With PBE+D3(BJ), we obtain for CuSbPCl (space group P3m1) (-1.5% biaxial strain in the (0001) plane) a unit-cell edge length a of 3.666 Å, a unit-cell parameter c of 6.888 Å, a D_calc of 5.214 g/cc, an average nearest-neighbor distance of 2.528 Å, a shortest center-to-vertex distance in the Sb coordination polyhedron of 2.622 Å and a maximum first-shell bond length around antimony of 2.865 Å.
Calculations on Ta₃LaPb₃O₁₂ (space group R3m) (+2% uniaxial strain along [0001], other dimensions held) with DFT-PBE yield a calculated Eg (direct) of 3.146 eV.
With PBE+U, we obtain for V₆SrO₁₆ (space group Amm2) an enthalpy of formation of -2.34 eV/atom.
With DFT (LDA), we obtain for a sheet of ReMoSe₄ (on the lattice of MoReS4) a WF of 4.44 eV.